Computed values

Q: What does DD-r2SCAN give for C on O's site next to Ti on In's site in bixbyite In2O3 in Ia-3 (in its lowest form at each charge) (remark: not checked against measurements)?
A: The lowest principal elastic dipole moment at charge +1 and EF = Ev (positive sign: defect expands the lattice) is -7.5 eV, the intermediate principal double-force moment of the defect (elastic dipole, positive = expansive), charge +1, Fermi level at the top of the valence band is -2.7 eV and the largest elastic dipole eigenvalue at charge +1, Fermi energy at the valence-band maximum (positive if the lattice expands) is 0.8 eV.

Q: What does HSE06 give for Te on As's site next to a vacancy of In in CuAu-I ordered InGaAs2 in P-4m2 (an ordered alloy, in its lowest form at each charge) (remark: not checked against measurements)?
A: The lowest principal elastic dipole moment at charge -2 and EF = Ev (positive sign: defect expands the lattice) is -9.0 eV, the intermediate principal double-force moment of the defect (elastic dipole, positive = expansive), charge -2, Fermi level at the top of the valence band is -7.7 eV and the largest elastic dipole eigenvalue at charge -2, Fermi energy at the valence-band maximum (positive if the lattice expands) is -1.4 eV.

Task: estimate the r2SCAN result for Sc_Hf–Sr_Hf in ordered Hf₀.₅Zr₀.₅O₂ in Pc (an ordered alloy, in its lowest form at each charge) (remark: not checked against measurements).
Answer: lowest principal elastic dipole moment at charge -1 and EF = Ev (positive sign: defect expands the lattice) 13.1 eV, intermediate principal double-force moment of the defect (elastic dipole, positive = expansive), charge -1, Fermi level at the top of the valence band 19.0 eV and largest elastic dipole eigenvalue at charge -1, Fermi energy at the valence-band maximum (positive if the lattice expands) 24.0 eV

Task: estimate the r2SCAN result for Hf_Al–Hᵢ in corundum (Al₂O₃) (in its lowest form at each charge) (remark: the pair may not be bound; not checked against measurements).
Answer: lowest principal elastic dipole moment at charge +2 and EF = Ev (positive sign: defect expands the lattice) 13.7 eV, intermediate principal double-force moment of the defect (elastic dipole, positive = expansive), charge +2, Fermi level at the top of the valence band 20.9 eV and largest elastic dipole eigenvalue at charge +2, Fermi energy at the valence-band maximum (positive if the lattice expands) 42.9 eV

Q: What does HSE06 give for the point defect Mn_Al in rhombohedral LaAlO₃ (in its lowest form at each charge) (remark: rough, as the host's stress is far from linear; the supercell may bias an open shell's anisotropy; not checked against measurements)?
A: The lowest principal elastic dipole moment at charge +1 and EF = Ev (positive sign: defect expands the lattice) is 0.7 eV, the intermediate principal double-force moment of the defect (elastic dipole, positive = expansive), charge +1, Fermi level at the top of the valence band is 1.3 eV and the largest elastic dipole eigenvalue at charge +1, Fermi energy at the valence-band maximum (positive if the lattice expands) is 1.3 eV.

Task: estimate the PBEsol result for Ta on Ge's site next to a vacancy of Ge in rutile GeO2 in P42/mnm (in the lowest form on its migration path) (remark: not checked against measurements).
Answer: lowest principal elastic dipole moment at charge -3 and EF = Ev (positive sign: defect expands the lattice) 10.7 eV, intermediate principal double-force moment of the defect (elastic dipole, positive = expansive), charge -3, Fermi level at the top of the valence band 20.6 eV and largest elastic dipole eigenvalue at charge -3, Fermi energy at the valence-band maximum (positive if the lattice expands) 23.2 eV

Q: What does HSEsol give for Ag on Zn's site next to a vacancy of Zn in wurtzite ZnO in P63mc (in its lowest form at each charge) (remark: not checked against measurements)?
A: The lowest principal elastic dipole moment at charge -2 and EF = Ev (positive sign: defect expands the lattice) is 1.5 eV, the intermediate principal double-force moment of the defect (elastic dipole, positive = expansive), charge -2, Fermi level at the top of the valence band is 5.9 eV and the largest elastic dipole eigenvalue at charge -2, Fermi energy at the valence-band maximum (positive if the lattice expands) is 8.3 eV.

Task: estimate the DD-r2SCAN result for Mg_Hf–Y_Hf in o-HfO₂ in Pca2₁ (in its lowest form at each charge) (remark: not checked against measurements).
Answer: lowest principal elastic dipole moment at charge -1 and EF = Ev (positive sign: defect expands the lattice) -0.2 eV, intermediate principal double-force moment of the defect (elastic dipole, positive = expansive), charge -1, Fermi level at the top of the valence band 15.1 eV and largest elastic dipole eigenvalue at charge -1, Fermi energy at the valence-band maximum (positive if the lattice expands) 18.2 eV

Task: estimate the PBEsol result for the point defect Geᵢ in zinc-blende GaAs in F-43m (in the lowest form on its migration path) (remark: the same calculation in r2SCAN missed its lab check).
Answer: lowest eigenvalue of the elastic dipole tensor in charge state 0 (positive for lattice expansion) 6.4 eV, intermediate principal elastic dipole component, charge 0 (sign convention: positive = expansive) 9.7 eV and maximum eigenvalue of the elastic dipole tensor Pij for q = 0 (positive = expansive) 19.5 eV

Q: What does HSE06 give for Ge_Si–Mg_Si in quartz (SiO₂) in P3₂21 (in its lowest form at each charge) (remark: depends on the cell's size; not checked against measurements)?
A: The lowest eigenvalue of the elastic dipole tensor in charge state 0 (positive for lattice expansion) is -8.7 eV, the intermediate principal elastic dipole component, charge 0 (sign convention: positive = expansive) is 8.6 eV and the maximum eigenvalue of the elastic dipole tensor Pij for q = 0 (positive = expansive) is 16.9 eV.

Task: estimate the HSE06 result for N_O–Y_Hf in hafnon (HfSiO₄) (in its lowest form at each charge) (remark: the supercell may bias an open shell's anisotropy; not checked against measurements).
Answer: lowest eigenvalue of the elastic dipole tensor in charge state 0 (positive for lattice expansion) 12.8 eV, intermediate principal elastic dipole component, charge 0 (sign convention: positive = expansive) 16.8 eV and maximum eigenvalue of the elastic dipole tensor Pij for q = 0 (positive = expansive) 19.8 eV

Q: What does DD-r2SCAN give for As_Si–S_C in 4H-SiC (in its lowest form at each charge) (remark: the pair may not be bound; not checked against measurements)?
A: The lowest principal elastic dipole moment at charge +2 and EF = Ev (positive sign: defect expands the lattice) is 15.5 eV, the intermediate principal double-force moment of the defect (elastic dipole, positive = expansive), charge +2, Fermi level at the top of the valence band is 21.4 eV and the largest elastic dipole eigenvalue at charge +2, Fermi energy at the valence-band maximum (positive if the lattice expands) is 21.4 eV.